crystal  case  method  remark  result
Ge–O scission in SiGe oxide by F⁻(aq) (cluster model: Ge(OH)3-OSiH3)  microsolvated with 1 extra H2O, 1 mol·L⁻¹ etchant, associative (via adduct)  PBE0-D3(BJ)/SMD//B3LYP-D4  this method missed its lab check; with so few waters the barrier may be far off  Gibbs energy of activation at 25 °C taken as the largest increase from the reactants or any preceding minimum 50.7 kJ mol⁻¹; log10(k_Eyring/s⁻¹) per bond at 25 °C with 1 mol/L etchant 3.9
breaking of the Sn-O bond in a cluster model of SnO, Sn(OH)-OSnOH, on reaction with HF2⁻ in the aqueous phase  3 additional explicit waters, etchant concentration 1 mol/L, via initial coordination of the entering group to the metal  PBE0-D3(BJ)/SMD//B3LYP-D4  this method missed its lab check; rough, as its top isn't a saddle; the metal has fewer neighbors than in many solids, so may react far more easily than its film; the metal may hold too few waters; ωB97M-V's barriers on metals are below measured ones; forms with a further bridge, which can be much lower, were left out  Gibbs energy of activation at 25 °C taken as the largest increase from the reactants or any preceding minimum 22.6 kJ mol⁻¹; log10(k_Eyring/s⁻¹) per bond at 25 °C with 1 mol/L etchant 8.8
etch reaction of SiH(SiH3)(OH)-SiH3 with NH4⁺/F⁻ (silicon cluster model, Si-Si bond breaking, aqueous)  explicit solvation by 3 extra waters, 1 molar etchant in preassociated form, associative channel, distinct from the lowest channel identified  ωB97M-V/C-PCM//B3LYP-D4  this method missed its lab check  Gibbs energy of activation at 25 °C taken as the largest increase from the reactants or any preceding minimum 62.7 kJ mol⁻¹
breaking of the Si-O bond in a cluster model of SiO2, Si(OH)2F-OSiH3, on reaction with HF2⁻ in the aqueous phase  6 additional explicit H₂O, etchant at 1 mol L⁻¹, alternative pathway (associative) rather than the lowest found  ωB97M-V/SMD//B3LYP-D4  this method missed its lab check  Gibbs energy of activation at 25 °C taken as the largest increase from the reactants or any preceding minimum 40.1 kJ mol⁻¹
aqueous cleavage of the Si-C bond of SiF3-C≡CH (a cluster model of a low-k film, as made or after a plasma) by OH⁻  3 additional explicit H₂O, etchant at 1 mol L⁻¹, alternative pathway (associative) rather than the lowest found  ωB97M-V/C-PCM//B3LYP-D4  this method missed its lab check; rough, as a constrained structure stands in for a saddle  Gibbs energy of activation at 25 °C taken as the largest increase from the reactants or any preceding minimum 83.4 kJ mol⁻¹
aqueous cleavage of the Si-Si bond of SiF-Si at a corner of a ten-atom cage cut from silicon and capped with H, as on a (111) face (a cluster model of silicon) by F⁻ with NH4⁺  reactants plus 3 explicit H2O, preformed etchant complex conc. 1 M, associative mechanism  ωB97M-V/SMD//B3LYP-D4  this method missed its lab check; B3LYP-D4 and ωB97M-V disagree, so the saddle may be misplaced  Gibbs energy of activation at 25 °C taken as the largest increase from the reactants or any preceding minimum 74.0 kJ mol⁻¹; decadic logarithm of the Eyring–Polanyi rate per bond in s⁻¹ at 25 °C with the pre-formed etchant complex at 1 mol dm⁻³ -0.2
the aqueous cleavage of the Si-Si bond of Si(OH)3-Si(SiH3)3 (a cluster model of silicon) by water  3 further explicit waters, in pure water, associative path  r2SCAN-D4/SMD//B3LYP-D4  this method missed its lab check  Gibbs energy of activation at 25 °C taken as the largest increase from the reactants or any preceding minimum 59.6 kJ mol⁻¹; log10 k (Eyring, per bond, k in s⁻¹, 25 °C, pure water) 2.3
NH3-promoted Si–N hydrolysis of the silicon nitride model cluster Si(OH)2F-NHSiH3 in water  explicit solvation by 3 further H2O, 1 mol dm⁻³ etchant, by an associative mechanism  ωB97M-V/C-PCM//B3LYP-D4  this method missed its lab check; ωB97M-V's Si-N barriers are far below those from measured etch rates  Gibbs energy of activation at 25 °C taken as the largest increase from the reactants or any preceding minimum 38.4 kJ mol⁻¹; log10(k_Eyring/s⁻¹) per bond at 25 °C with 1 mol/L etchant 6.1
the aqueous cleavage of the Si-Si bond of SiHF2-SiH3 (a cluster model of silicon) by OH⁻ with N(CH3)4⁺  3 further explicit waters, etchant at 1 mol/L, its parts already together, an alternative to the lowest path found, associative path  r2SCAN-D4/SMD//B3LYP-D4  this method missed its lab check; rough, as a constrained structure stands in for a saddle  Gibbs energy of activation at 25 °C taken as the largest increase from the reactants or any preceding minimum 51.0 kJ mol⁻¹
aqueous HO2⁻ oxidizing the Si-Si bond of the silicon model cluster Si(OH)3-Si(OH)3  3 additional explicit water molecules, 1 M etchant, stepwise oxidation  ωB97M-V/SMD//B3LYP-D4  this method missed its lab check  Gibbs energy of activation at 25 °C taken as the largest increase from the reactants or any preceding minimum 25.2 kJ mol⁻¹; log10(k_Eyring/s⁻¹) per bond at 25 °C with 1 mol/L etchant 8.4
Ge(SiH3)(OH)2-SiH3 + HO2⁻ reaction in aqueous solution (Ge–Si bond oxidation, SiGe cluster model)  1 further explicit water, etchant at 1 mol/L, a second alternative to the lowest path found, multistep oxidation  ωB97M-V/C-PCM//B3LYP-D4  this method missed its lab check; rough, as a constrained structure stands in for a saddle; with so few waters the barrier may be far off; ωB97M-V's barriers for Ge and SiGe are far above those from measured etch rates  Gibbs energy of activation at 25 °C taken as the largest increase from the reactants or any preceding minimum 44.2 kJ mol⁻¹
solution-phase Si–Cl scission by H3PO4 (halogen-etched silicon model cluster Si(SiH3)3–Cl, water as solvent)  explicit solvation by 3 further H2O, 1 mol dm⁻³ etchant, by an associative mechanism  ωB97M-V/C-PCM//B3LYP-D4  this method missed its lab check; rough, as its top isn't a saddle  Gibbs energy of activation at 25 °C taken as the largest increase from the reactants or any preceding minimum 52.2 kJ mol⁻¹; log10(k_Eyring/s⁻¹) per bond at 25 °C with 1 mol/L etchant 3.7
H3PO4-mediated Al–N bond scission in the AlN model cluster Al(NH2)2(NH3)-NHAl(NH2)2(NH3) in water  3 additional explicit waters, etchant concentration 1 mol/L, via initial coordination of the entering group to the metal  ωB97M-V/SMD//B3LYP-D4  this method missed its lab check; the metal has fewer neighbors than in many solids, so may react far more easily than its film; the metal may hold too few waters; ωB97M-V's barriers on metals are below measured ones; forms with a further bridge, which can be much lower, were left out  Gibbs energy of activation at 25 °C taken as the largest increase from the reactants or any preceding minimum 58.8 kJ mol⁻¹; log10(k_Eyring/s⁻¹) per bond at 25 °C with 1 mol/L etchant 2.5
Ge-O bond-breaking step in wet etching of GeO2 (modeled by the Ge(OH)3-OGe(OH)3 cluster) by liquid water  no additional explicit waters, 1 M etchant, associative alternative to the lowest path found  ωB97M-V/C-PCM//B3LYP-D4  this method missed its lab check  Gibbs energy of activation at 25 °C taken as the largest increase from the reactants or any preceding minimum 108.5 kJ mol⁻¹
the aqueous cleavage of the Ge-O bond of GeH2(SiH3)-OH (a cluster model of SiGe) by water  3 further explicit waters, in pure water, associative path  DLPNO-CCSD(T)/CBS//B3LYP-D4 plus ωB97M-V/SMD solvation  this method missed its lab check  Gibbs energy of activation at 25 °C taken as the largest increase from the reactants or any preceding minimum 118.9 kJ mol⁻¹; log10 k (Eyring, per bond, k in s⁻¹, 25 °C, pure water) -8.0
the aqueous cleavage of the Si-O bond of Si(OH)2F-OH by HF with HCl  3 further explicit waters, etchant at 1 mol/L, its parts already together, associative path  ωB97M-V/SMD//B3LYP-D4  this method missed its lab check  Gibbs energy of activation at 25 °C taken as the largest increase from the reactants or any preceding minimum 43.8 kJ mol⁻¹; decadic logarithm of the Eyring–Polanyi rate per bond in s⁻¹ at 25 °C with the pre-formed etchant complex at 1 mol dm⁻³ 5.1